Calculated properties

formula, symmetry, case, functional, remark, result
TiSi2, Cmcm, "B trapped at a vacancy of Ti, B next to 3 Si and 3 Ti, host Si displaced off the lattice sites", DFT-r2SCAN, -, Bader charge on B -1.85 e; Bader atomic volume of boron 14.1 Å³
hexagonal BN, -, "O_N-Al_B pair, experimental lattice constants, q = +1", DFT-r2SCAN, -, 2-atom average of the B net atomic charge (Bader) at 2.0 Å from the defect center 2.25 e; 2-atom average of the N net atomic charge (Bader) at 2.1 Å from the defect center -2.25 e; Bader partial charge q on one nitrogen atom lying 2.5 Å from the defect center -2.30 e; 2-atom average of the N net atomic charge (Bader) at 2.6 Å from the defect center -2.22 e; 2-atom average of the B net atomic charge (Bader) at 2.7 Å from the defect center 2.22 e; 2-atom average of the N net atomic charge (Bader) at 3.2 Å from the defect center -2.22 e
cubic CoSi2, Fm-3m, "decohesion at a (111) layer of boron atoms substituting for silicon, fluorite lattice, B sheet at 2.05 per nm² = 1 per 4 2D primitive cells, neutral cell, interplanar spacing at the cut 1.53 Å, Si termination on both cleaved faces, with B sitting on the surface after cleaving and relaxation", DFT-r2SCAN, -, Bader charge on B -0.40 e; shortest B-Co interatomic distance 2.092 Å; signed perpendicular distance Δz of B above the outermost atom of the host -0.56 Å
MgO, Fm-3m, "B on Mg's site next to a vacancy of O, charge +3, atom: B with 3 O at 1.40 to 1.41 Å and 3 Mg at 2.45 to 2.46 Å, part of the defect", DFT-r2SCAN, -, ground-state Bader charge of B 2.33 e
an extra B atom in amorphous Ta36Si14N50, -, "in one cell, at the highest saddle of the easiest endless path, with nearby atoms N 1.42, Si 1.94, Si 2.14, Ta 2.51, Ta 2.96 Å away", DFT-r2SCAN, a learned potential made the glass, Bader charge on B 0.07 e; approximate volume change per added B atom 3.7 Å³; maximum host-atom displacement (Si atom) 0.41 Å
tetragonal IrO2, P4_2/mnm, "B hopping between interstitial positions, B at the maximum of the energy profile for [001] diffusion, neighboring 4 O", DFT-r2SCAN, -, Bader charge on B 2.23 e; Bader atomic volume of boron 1.7 Å³
wurtzite AlN, P63mc, "B on Al's site next to Y on Al's site, charge 0, atom: B with 3 N at 1.47 to 1.55 Å, part of the defect", DFT-r2SCAN, -, ground-state Bader charge of B 2.16 e
B substituted at the Zr position in non-crystalline ZrB2, -, averaged over sites, DFT-r2SCAN, a learned potential made the glass, Bader charge of B -0.48 e; volume of the Bader basin of B 11.0 Å³; μ(B) 0 μ_B; distance between B and the closest atom 1.70 Å
B on W's site in amorphous W2C, -, mean over sites, DFT-r2SCAN, a learned potential made the glass, Bader charge of B 0.40 e; volume of the Bader basin of B 7.0 Å³; μ(B) 0 μ_B; distance between B and the closest atom 1.75 Å
B on Zr's site in amorphous Cu50Zr50, -, mean over sites, DFT-r2SCAN, a learned potential made the glass, Bader charge of B -1.22 e; volume of the Bader basin of B 12.9 Å³; μ(B) 0 μ_B; distance between B and the closest atom 2.06 Å
excess boron atom in a-Al60Ti40, -, "in one cell, at the highest saddle of the easiest endless path, with nearby atoms Al 2.01, Ti 2.05, Ti 2.17, Al 2.25, Ti 2.31 Å away", DFT-r2SCAN, a learned potential made the glass, Bader charge on B -2.25 e; approximate volume change per added B atom 10.1 Å³; change in the cell's magnetic moment on adding B -0.79 μ_B; maximum host-atom displacement (Ti atom) 0.55 Å